Task: estimate the harmonic transition-state theory on RPBE//rev-vdW-DF2 result for the reaction Ta(N(CH3)2)2* + H* → Ta(N(CH3)2)* + HN(CH3)2* on Si-terminated TaSi2(10-12).
Answer: log10 of the forward rate constant in s⁻¹ at 200 °C, per site at unit coverages 2.6, log10 of the forward rate constant in s⁻¹ at 300 °C, per site at unit coverages 4.6, log10 of the forward rate constant in s⁻¹ at 400 °C, per site at unit coverages 6.0 and log10(k_rev/s⁻¹) at 300 °C, per site at unit coverages 5.1

Task: estimate the LC-ωPBE result for a silicon dangling bond back-bonded to one oxygen and two germanium atoms near the interface of HfO2/SiO2 on Si0.75Ge0.25(001) biaxially strained to match silicon (0.4 Å into the Si0.75Ge0.25 from interface 4, the lower (001) face of Si0.75Ge0.25 against SiO2, total charge 0, reaction: Si• + NH3 → Si-NH2 + H) (remark: one path at one site in one model; the bonds that change differ from those named; the end was held apart, and is no minimum; the released atom ends up bonded, not free; not checked against measurements).
Answer: energy of the final state with respect to the neutral dangling bond plus free NH3 0.27 eV

Task: estimate the optB88-vdW//r2SCAN+rVV10 result for the reaction Si-H* + MoO2Cl2 → Si-MoO2Cl* + HCl at a full inhibitor layer of butylphosphonic acid (bound by BuPO3H2 + H* → PC4H10O3* + H2; 5.1 per nm²), less one molecule per cell, on Si(100)-(2×1):H with one H per dimer atom (1.18 nm² of surface per supercell) (remark: not checked against measurements; the separated products may be too high).
Answer: reaction energy including product desorption, relative to the separated reactants 1.20 eV

Q: What does DFT-r2SCAN give for a Zn atom (bonded to 4 O; 3.53 Å from the defect) at interstitial H (charge -1; as H on metal; nearest metals Zn at 1.7 Å, In at 1.9 Å, Zn at 2.5 Å, Zn at 3.2 Å and In at 3.3 Å) in amorphous oxide of In and Zn in the atomic ratio 1:1 (remark: not checked against measurements; a learned potential made the glass; usually not the lowest form at this charge; without the cell's charged background, about 0.2 eV higher per unit of positive charge; with the core hole its sign may differ)?
A: The Zn 1s binding energy shift in the initial-state approximation, relative to the Zn mean in the pristine film is 0.14 eV and the initial-state Zn 1s core-level shift (CLS) from the same atom's binding energy in the pristine structure is 0.07 eV.

Q: What does rev-vdW-DF2 give for solid Ni(C8H16N3S2)2 (C8H16N3S2 has SMILES CCN(CC)C([S-])=NC(=S)N(C)C) (crystal of discrete molecules packed in P21/c, 2 f.u. in the primitive cell)?
A: The mean Ni–S bond distance is 2.174 Å, the shortest intermolecular d(C···H) is 2.71 Å, the nearest H–H distance between neighbouring molecules is 2.20 Å, the shortest intermolecular d(N···H) is 2.68 Å and the shortest intermolecular d(Ni···C) is 3.60 Å.

Task: estimate the B2GP-PLYP-D3(BJ)//ωB97X-D3(BJ) result for the gas-phase dissociative ionization e⁻ + TiCl(NMe2) → Ti(NMe2) + Cl⁺ + 2 e⁻ (remark: not checked against measurements; a ground state's spin is unsure).
Answer: thermochemical onset at 0 K 18.06 eV

Task: estimate the r2SCAN+rVV10 result for one Mn atom on free-standing graphene with a six-atom hole (one ring) whose 6 rim atoms are replaced by N (where it lands) (remark: this method missed its lab check).
Answer: atom–sheet distance, measured from the sheet's mid-plane 0.00 Å

Q: What does LAK on r2SCAN geometries give for an O atom (bonded to 4 In at 2.08 to 2.39 Å) in amorphous In2O3 (defect-free, melt-quenched sample 1) (remark: such values missed their lab check; a learned potential made the glass)?
A: The ¹⁷O C_Q is 1.92 MHz.

Q: What does DFT-HSE06 give for carbon hopping between interstitial positions in baddeleyite (zirconium(IV) oxide) (path: the lowest for long-range travel along one line, charge +4) (remark: a rival form or path lies close; not checked against measurements)?
A: The minimum eigenvalue of ΔP_ij = P_ij(saddle) − ⟨P_ij(ground state)⟩, averaged over orientations, P being the elastic dipole tensor (positive for expansion) is -16.3 eV, the middle principal value of the elastic dipole difference between the transition state and the orientational average of the ground state, positive for expansion is -6.9 eV and the largest eigenvalue of ΔP_ij = P_ij(saddle) − ⟨P_ij(ground state)⟩ averaged over orientations (positive for lattice expansion) is 14.4 eV.

Q: What does RPBE//rev-vdW-DF2 give for adsorbed CH3 on Al/Rh-terminated RhAl(110) (remark: the same calculation in rev-vdW-DF2 missed its lab check on binding energies)?
A: The Gibbs free energy change on adsorption (harmonic) at 200 °C and 10 Pa is -0.13 eV, the Gibbs free energy change on adsorption (harmonic) at 300 °C and 10 Pa is 0.11 eV and the Gibbs free energy change on adsorption (harmonic) at 400 °C and 10 Pa is 0.35 eV.

Q: What does RPBE ΔSCF on r2SCAN+rVV10 geometries give for an O atom (bonded to H and C, and to Ta of the surface) of intact adsorbed EtOH on bare, distorted (100) surface of cubic TaN (surface coverage 0.65 nm⁻²) (remark: not checked against measurements; the thin slab distorts; the surface is metastable, as it has a lower form; the slab is probably too thin, so it may be 0.4 eV off)?
A: The core-level O 1s binding-energy shift (relative to O bonded to H and C in gaseous EtOH, after adding the adsorbate-free surface's work function) is -1.08 eV.

Q: What does DFT-r2SCAN give for Ag at the Σ3 (112)[1-10] symmetric tilt grain boundary (coherent twin) in bcc Mo (substitutional at Mo site, 2.74 solute atoms/nm²)?
A: The closest Ag-Mo approach is 2.71 Å, the Bader charge on the silver solute is -0.60 e and the increase in normal expansion over the pure, solute-free grain boundary is 0.01 Å.

Q: What does r2SCAN on r2SCAN+rVV10 geometries give for intact adsorbed HfF4 on α-cristobalite SiO2(101) surface with 2.4 OSi(CH3)3 and 2.4 OH groups per nm² (surface coverage 0.61 nm⁻²) (remark: one of several forms of this termination)?
A: The E_vac(with adsorbate) − E_vac(without adsorbate) is 0.40 eV.

Q: What does DD-RSH-CAM give for a substitutional boron dopant (BTe) in trigonal tellurium (remark: this charge state isn't settled)?
A: The shortest B–Te bond length, q = -1 is 2.13 Å, the boron displacement from the lattice site in the -1 charge state is 1.15 Å, the shortest B–Te bond length, q = -3 is 2.26 Å and the boron displacement from the lattice site in the -3 charge state is 1.10 Å.

Task: estimate the DFT-HSE06 result for amorphous indium gallium zinc oxide (In:Ga:Zn = 2:2:1 in atomic ratio) with interstitial hydrogen (3-site average, local environment 1 In + 1 Ga) (remark: a learned potential made the glass; probably too shallow; leaves out levels buried in the valence band).
Answer: occupied Kohn-Sham level of H relative to the CBM, charge state -1 -1.78 eV

Task: estimate the HSE06 + Boltzmann transport with a constant mean free path result for CaPt2Ge2 [P4/nmm] (structure optimized with r2SCAN) (remark: not checked against measurements).
Answer: Δρ_⊥/ρ_0 (orbital, averaged over three axes, Bλ = 100 T·nm) 2.9 %, Δρ_⊥/ρ_0 (orbital, averaged over three axes, Bλ = 1000 T·nm) 74 %, orbital Δρ/ρ (B ∥ I, three-axis average, Bℓ = 100 T nm) 0.82 % and orbital Δρ/ρ (B ∥ I, three-axis average, Bℓ = 1000 T nm) 13 %

Task: estimate the HSE06 on r2SCAN+rVV10 cells result for amorphous TiO2 (remark: a learned potential made the glass).
Answer: calculated E_LUMO − E_HOMO, including tail states 4.20 eV

Task: estimate the r2SCAN ΔSCF on r2SCAN+rVV10 geometries result for a surface Hf atom (bonded to 6 O, and to F of the adsorbate; 1.3 Å below the adsorbate-free surface's top heavy atom; one of 2 alike) beside reacted SiF4 (split into F3Si (on Hf and O) and F (on Hf)) on clean (-111) face of HfO2 in the monoclinic phase (surface coverage 0.76 nm⁻²) (remark: its lab check passed, but had no case like this; other products may be lower; less sure for a transition metal in a compound).
Answer: Hf 4f7/2 core-level shift with respect to the substrate line 0.10 eV, initial-state part of BE(Hf 4f7/2) − BE(substrate Hf 4f7/2) -0.07 eV and final-state contribution to the Hf 4f7/2 core-level shift relative to the substrate peak 0.17 eV

Q: What does DFT-r2SCAN give for an O atom (bonded to 1 In, 1 Ga and 2 Zn at 1.96 to 2.17 Å) in amorphous phase of In-Ga-Zn-O with 1:2:1 cation stoichiometry (defect-free, melt-quenched sample 2) (remark: such values missed their lab check; a learned potential made the glass)?
A: The ¹⁷O C_Q is 3.67 MHz and the electric-field-gradient (EFG) asymmetry η is 0.18.

Task: estimate the DFT-PBEsol result for random substitution of titanium by aluminum in titanium [P6_3/mmc] (c = 3.1/100 per lattice site).
Answer: typical Al–Al NN distance 3.98 Å, typical separation of Al from its nearest Ti neighbour 2.81 Å and typical Ti–Ti NN distance 2.82 Å

Task: estimate the DFT (LDA) result for Al0.75Sc0.25N (wurtzite), Si content 6.25% of cation sites, compensating cation vacancies 2.08% of cation sites ((0001)-oriented film at +1% biaxial strain, single Al32Sc12Si3N48 special quasirandom structure) (remark: the same calculation in r2SCAN+rVV10 missed its lab check).
Answer: high-frequency dielectric constant perpendicular to the c axis 5.18 and ε_∞,∥ 5.46

Q: What does PBE0-D3(BJ)//ωB97X-D3(BJ) (ωB97X-V for some structures) give for the reactant complex of the gas-phase oxidative addition MoCp(CO)(NO) + CH3CH2I → Mo(C2H5)CpI(CO)(NO) (2S+1 = 1) (remark: not checked against measurements)?
A: The H(298 K) − ΣH(free reactants, 298 K) is -128.4 kJ/mol.

Q: What does PBE0-D3(BJ) give for gaseous Cr(C6H6)(CO)3?
A: The molecular dipole is 5.21 D, the orbital energy of the HOMO is -6.16 eV, the calculated ε_LUMO − ε_HOMO is 5.16 eV, the zero-point energy (ZPE) is 341.1 kJ/mol, the standard molar entropy at 298 K is 432 J/(mol K) and the harmonic frequency of the mode with the highest IR intensity is 2032 cm-1.

Task: estimate the transition-state theory on PBEsol with r2SCAN+rVV10's prefactor result for a single Mo adatom on W(110) with 0.25 ML Ti substituted into the top layer (remark: not checked against measurements; the added element's arrangement is assumed).
Answer: hopping rate per path in the easiest direction at 25 °C 2.1e-11 s⁻¹, hopping rate per path in the easiest direction at 100 °C 9.4e-07 s⁻¹, hopping rate per path in the easiest direction at 250 °C 0.19 s⁻¹ and hopping rate per path in the easiest direction at 400 °C 170 s⁻¹

Q: What does harmonic transition-state theory on optB88-vdW//rev-vdW-DF2 give for Mo(CH3NCH2)* → Mo* + CH3NCH2* on Si-terminated MoSi2(112) in its tetragonal structure (remark: the same calculation in rev-vdW-DF2 missed its lab check on barriers; no saddle was found on the path)?
A: The log₁₀ of the forward rate constant k_f (s⁻¹) at 200 °C is -0.4, the log₁₀ of the forward rate constant k_f (s⁻¹) at 300 °C is 2.3, the log₁₀ of the forward rate constant k_f (s⁻¹) at 400 °C is 4.2 and the log10(k_rev/s⁻¹) at 300 °C, per site at unit coverages is 9.0.

Q: What does G₀W₀@r2SCAN give for free-standing monolayer MoSi2N4?
A: The calculated forbidden energy gap is 2.65 eV.

Q: What does r2SCAN + transition-state theory give for vacant O site in amorphous In–Zn oxide (In:Zn = 1:5) (150-atom supercell, sample 3) (remark: a learned potential made the glass; not checked against measurements; corrected for the glass's own relaxation; a lower path may be missing)?
A: The activation energy of diffusion for the defect in the +2 charge state, 100–400 °C is 1.09 eV and the log10 of the frequency factor D_0 for diffusion in cm²/s, charge +2, 100–400 °C is -1.6.

Q: What does LAK on r2SCAN geometries give for 4H-SiC (P63mc) with B on 2.78% of the Si sites (1.3×10²¹ cm⁻³) (periodic array of neutral dopants, site beside 4 C (hexagonal), at the undoped r2SCAN lattice, site symmetry 3m, no spin-orbit coupling) (remark: the same calculation in HSE06 missed its lab check; another form is close in energy, and other methods may prefer it)?
A: The optical m* for p-type carriers is 1.05 m0 and the bare plasma energy is 1.33 eV.

Q: What does DFT-r2SCAN give for Si_Al at the Σ5 (210)[001] STGB in L1₂ Al3Sc (substitutional at the most open Al site, one solute per 1.12 nm²) (remark: not checked against measurements)?
A: The E_seg relative to a substitutional site in bulk Al3Sc (negative if bound) is -0.05 eV.

Task: estimate the r2SCAN+rVV10 result for the reaction Co* + Cl* + Hacac(g) → Co(acac)* + HCl(g) at a top Co atom (originally bonded to 5 Cl) on CoCl2 (10-14) (periodic surface cell, 1.49 nm² in area) (remark: not checked against measurements).
Answer: reaction energy of the ligand's uptake 0.20 eV

Task: estimate the HSE06 on r2SCAN+rVV10 geometries result for anatase TiO2 with 1 Sr for Ti and 1 O vacancy in 8 formula units (lowest arrangement found, stress-free) (remark: the same calculation in r2SCAN+rVV10 missed its lab check; the anatase cell is probably only metastable; the anatase cell is partly reconstructed; these methods wrongly put other TiO2 phases below rutile).
Answer: E − E_rutile -92.7 meV per formula unit

Q: What does scalar-relativistic r2SCAN give for an isolated pair of neutral Si and Ti atoms (lowest electronic state found)?
A: The energy spacing of the two most stable electronic configurations identified at an interatomic distance of 0.9 Å is 0.24 eV, the energy spacing of the two most stable electronic configurations identified at an interatomic distance of 1 Å is 0.13 eV, the energy spacing of the two most stable electronic configurations identified at an interatomic distance of 1.1 Å is 0.56 eV, the energy spacing of the two most stable electronic configurations identified at an interatomic distance of 1.2 Å is 0.37 eV, the energy spacing of the two most stable electronic configurations identified at an interatomic distance of 1.3 Å is 0.26 eV and the energy spacing of the two most stable electronic configurations identified at an interatomic distance of 1.4 Å is 0.17 eV.